First-principles data

InGa3AsBi3 (space group Amm2), +0.5% biaxial strain in the (001) plane | r2SCAN+rVV10 | energy relative to the unstrained cell: 0.281 meV/atom | mean in-plane stress, positive in tension: 0.291 GPa
B4N3P (space group Cm, no. 8), -0.5% biaxial strain parallel to (001) | r2SCAN | energy relative to the unstrained cell: 0.939 meV/atom | mean in-plane stress, positive in tension: -3.655 GPa
wurtzite AlN (space group P6_3mc, no. 186), -1.6% biaxial strain parallel to (11-20) | LDA | energy relative to the unstrained cell: 6.687 meV/atom | mean in-plane stress, positive in tension: -6.574 GPa
H4SnP2F2 (space group C2/m, no. 12), -3% biaxial strain parallel to (001) | r2SCAN+D3(BJ) | energy relative to the unstrained cell: 5.626 meV/atom | mean in-plane stress, positive in tension: -2.204 GPa
Ag2CdSiS4 (space group Pmn21), -1.2% biaxial strain in the (010) plane | r2SCAN | energy relative to the unstrained cell: 1.375 meV/atom | mean in-plane stress, positive in tension: -0.812 GPa
HfTi4Mn (space group C2/m, no. 12), -1.2% biaxial strain parallel to (001) | MACE-MPA-0 (machine-learned potential) | energy relative to the unstrained cell: 3.337 meV/atom | mean in-plane stress, positive in tension: -2.666 GPa
In2BiSbSe4 (space group P2/m, no. 10), +1.6% biaxial strain parallel to (001) | PBEsol | energy relative to the unstrained cell: 2.756 meV/atom | mean in-plane stress, positive in tension: 1.036 GPa
YPdP (space group P6_3/mmc, no. 194), +3% biaxial strain parallel to (0001) | vdW-DF2 | energy relative to the unstrained cell: 22.32 meV/atom | mean in-plane stress, positive in tension: 5.934 GPa
TiZrSnS6 (space group Cm), -1.6% biaxial strain in the (001) plane | rVV10 | energy relative to the unstrained cell: 3.289 meV/atom | mean in-plane stress, positive in tension: -1.506 GPa
Sn2Si7C (space group R3m, no. 160), +0.75% biaxial strain parallel to (0001) | MACE-MPA-0 (machine-learned potential) | energy relative to the unstrained cell: 1.034 meV/atom | mean in-plane stress, positive in tension: 1.041 GPa
K4HClBr2 (space group P2/m), +2.25% biaxial strain in the (001) plane | PET-MAD-S 1.6 (machine-learned potential) | energy relative to the unstrained cell: 2.451 meV/atom | mean in-plane stress, positive in tension: 0.509 GPa
ZnCd2C3N6 (space group C2/m), -1% biaxial strain in the (010) plane | optPBE-vdW | energy relative to the unstrained cell: 1.700 meV/atom | mean in-plane stress, positive in tension: -2.028 GPa